Computed values

Task: estimate the hybrid DFT (HSE06) result for Ca₄PbO₅ [C2/m, No. 12].
Answer: calculated direct band gap 3.55 eV

Q: What does HSE06 under pressure (with r²SCAN's cells and pressures) give for Rb₃₄Sr₇S₂₄ [P1, No. 1]?
A: The volume deformation potential aV of the smallest direct HSE06 gap is -2.35 eV.

Q: What does DFT (r2SCAN) give for Sc₂VWC₄ [P6̄m2, No. 187]?
A: The net magnetization is 0.03 Bohr magnetons per atom.

Task: estimate the PBEsol+DMFT at 600 K with a fixed double counting, paramagnetic result for Y3MnNi8 [R-3m] (double counting: fixed, kelvin: 600).
Answer: Eg (DMFT, paramagnetic) 0.0 eV, largest PM-state long-lived site magnetic moment along one axis calculated with DMFT 3.2 μ_B and largest equal-time local moment along one axis in DMFT 3.40 μ_B

As measured, InTe (I4/mcm) has a formation enthalpy of -17.2 kcal/mol (298 K).
Task: estimate the DFT (r2SCAN) result for NaCl-type InTe.
Answer: formation energy from the elements -0.39 eV per atom

Task: estimate the r²SCAN+rVV10 result for PbLuCuS₃ [P2₁/m, No. 11].
Answer: net magnetization 0.00 Bohr magnetons per atom

Task: estimate the r²SCAN+rVV10 result for TlLaTe2 [Fm-3m].
Answer: energy relative to competing phases 130 meV/atom

Measurements on TiCl3 (hexagonal) find a density of 2.64 g/cm³ (298 K).
Task: estimate the r²SCAN+U result for TiCl3 [P-1].
Answer: calculated density 2.23 g/cm^3 and energy relative to competing phases 147 meV/atom

Q: What does DFT (r2SCAN) give for HfZr₂W₆ [I4₁/amd, No. 141]?
A: The atomic volume is 18.4 Å³/atom.

Task: estimate the DFT-PBE result for A15 V₃Ga (spin-paired calculation).
Answer: bulk modulus B0 170 GPa

Task: estimate the DFT (r2SCAN) result for LiRa₂IO₆ [Fm3̄m, No. 225].
Answer: net magnetization 0.00 Bohr magnetons per atom

Task: estimate the DFT (r2SCAN) result for Mn₄Co₄BP₃ [Pm, No. 6].
Answer: atomic volume 10.9 Å³/atom